Calculated properties

| Compound | Symmetry | Case | Functional | Result |
|---|---|---|---|---|
| RaOs2O6 | Fd-3m | - | DFT (r2SCAN) | formation enthalpy -1.63 eV/atom |
| Sr2CoSbO6 | P-1 | - | r2SCAN+rVV10 | mass per unit volume 6.12 g/cc; E_hull (compound itself excluded from the hull) 19 meV atom⁻¹; E_coh 5.18 eV/atom |
| Mn3O4 | I41/amd | element: Mn | r2SCAN+U+V (U and V by linear response) | r2SCAN+U+V max. site moment 4.12 μ_B |
| orthorhombic Rb3U4O13 | Cmcm, #63 | - | r2SCAN+U | volume per atom 15.7 Å³ per atom |